Crystal; System; Method; Remark; Result
InGaZnO4 (amorphous, low density, 5.53 g/cm³); "Ga atom (neighbours O at 1.83, 1.84, 1.86 and 1.90 Å; nearest metal Zn at 3.02 Å; 4.4 Å from the defect) at an O vacancy (charge +1; the missing O was bonded to 2 Ga and 2 Zn; nearest metals Zn at 1.8 Å, Ga at 2.1 Å, Ga at 2.4 Å, Zn at 2.6 Å and Ga at 3.1 Å)"; LAK on r2SCAN geometries; "a learned potential made the glass; this form is never the stable one in HSE06"; "s-projected atomic spin population (PAW sphere) 0.002 electrons; atomic p spin population (PAW sphere) 0.003 electrons; net spin of d character in the atom's projector augmented-wave sphere 0.001 electrons"
hydroxylated (101) face of α-cristobalite SiO2 with 4.9 OH nm⁻² present as single silanols; band of the wag of CH2 bonded to two C (one mode per cell) at the reacting site after the step O-H* + Si(nPr)Cl3 → O-Si(nPr)Cl2* + HCl, computational cell 1.6 nm² in area; PBEsol; "such values missed their lab check in r2SCAN+rVV10; the product may have lower forms"; harmonic wavenumber 1307 cm^-1